{"formula": "rhombohedral YSc2AlN4", "sg": "R3m", "xc": "PBE", "formation energy per atom [eV atom⁻¹]": -1.57}
{"formula": "orthorhombic WMo3S6Te2", "sg": "Imm2", "case": "(010)-plane biaxial strain: -1.5%", "xc": "r²SCAN+D3(BJ)", "lattice parameter a [Å]": 3.202, "cell parameter along the b axis [Å]": 26.56, "lattice constant c [Å]": 5.513, "crystal density [g/cm3]": 6.511, "nearest-neighbor distance averaged over all atoms [Å]": 2.442, "shortest center-to-vertex distance in the Te coordination polyhedron [Å]": 2.691}
{"formula": "rhombohedral TaCr3Si4", "sg": "R3", "xc": "MACE-MPA-0 (machine-learned potential)", "incompressibility [GPa]": 185}
{"formula": "orthorhombic La2IrSn4", "sg": "Amm2", "case": "(010)-plane biaxial strain: +2%", "xc": "PBE", "volume [A^3/atom]": 27.9}
{"formula": "orthorhombic Cu6SbAsSe8", "sg": "Amm2", "case": "(001)-plane biaxial strain: +0.75%", "xc": "LDA", "DOS within ~0.4 eV of EF [states/eV per atom]": 0.393}
{"formula": "D019 YAl3", "sg": "P6_3/mmc", "case": "(0001)-plane biaxial strain: -2.4%", "xc": "LDA", "remark": "without LO-TO splitting", "highest Γ-point phonon frequency [cm-1]": 323}
{"formula": "tetragonal Sr2ZrHfO6", "sg": "P4/mbm", "xc": "PW91", "remark": "doubtful", "hole effective mass (harmonic mean over directions) [m_0]": 2.683}
{"formula": "TaNbN2", "sg": "Pmm2", "xc": "RPBE", "calculated band gap Eg [eV]": 0.00}
{"formula": "CdSnSi2O6", "sg": "C2/c", "case": "-1.2% biaxial strain in the (001) plane", "xc": "r2SCAN", "longest Cd bond length in the first coordination shell [Å]": 2.392, "strain component in the direction normal to (001) [%]": 0.670}
{"formula": "HfVO4", "sg": "Cm", "xc": "PBEsol", "d_avg (V site to first-shell neighbours) [Å]": 1.935}
{"formula": "GeAsSe", "case": "sheet, ΔL/L0 = +2% along the in-plane direction orthogonal to a shortest lattice vector, other dimensions clamped", "xc": "SevenNet-l3i5 (machine-learned potential)", "remark": "without LO-TO splitting", "highest Γ-point phonon frequency [cm-1]": 271}
{"formula": "Cs2Rb4Mn2O5", "sg": "C2/m", "xc": "r2SCAN", "maximum atom-resolved spin moment [μ_B]": 4.250}
{"formula": "monoclinic Sn2Ge3SSe4", "sg": "Cm", "case": "(001)-plane biaxial strain: -1%", "xc": "PBEsol", "volume [A^3/atom]": 23.0}
{"formula": "tetragonal TaAs", "sg": "I4_1md", "xc": "LDA", "volume [A^3/atom]": 16.8}
{"formula": "rhombohedral InGaAl2O6", "sg": "R3", "case": "(0001)-plane biaxial strain: +1.6%, cell clamped out of plane", "xc": "LDA", "electron band mass [m_0]": 0.26}
{"formula": "orthorhombic SnGe3O8", "sg": "Cmmm", "case": "under uniaxial strain of +2.4% in the [010] direction", "xc": "HSE06@PBE", "calculated band gap Eg [eV]": 2.86}
{"formula": "tetragonal IrPd3Si4", "sg": "P4mm", "xc": "PBEsol", "volume [A^3/atom]": 14.0}
{"formula": "tetragonal Sr2ScNbO6", "sg": "P4/mmm", "xc": "r2SCAN", "remark": "doubtful", "electron band mass [m_0]": 0.46}
{"formula": "triclinic Hf2ZrSnO8", "sg": "P1", "case": "+2.4% [001] uniaxial strain, lateral dimensions fixed", "xc": "PBEsol", "remark": "doubtful", "hole effective mass (harmonic mean over directions) [m_0]": 2.259}
{"formula": "rhombohedral SrMgS2", "sg": "R-3m", "xc": "HSE06@PBE", "calculated band gap Eg [eV]": 3.71}
{"formula": "trigonal Ge3Si", "sg": "P-3m1", "case": "under uniaxial strain of +0.8% in the [0001] direction", "xc": "Tersoff (force field)", "softest optical mode frequency at q = 0 (negative if unstable) [cm-1]": 78.84}
{"formula": "monoclinic WGeSiO6", "sg": "P2", "xc": "PBE", "volume [A^3/atom]": 16.5}
{"formula": "CrMoN2", "sg": "R-3m", "xc": "MACE-MPA-0 (machine-learned potential)", "remark": "not the ground state; doubtful: it relaxed to a cell whose proportions differ from the given one's by over 8%", "formation energy per atom [eV atom⁻¹]": -0.29}
{"formula": "rhombohedral La4Ti3O12", "sg": "R-3", "case": "(0001)-plane biaxial strain: -2.25%", "xc": "PBEsol", "remark": "doubtful", "hole effective mass (harmonic mean over directions) [m_0]": 2.696}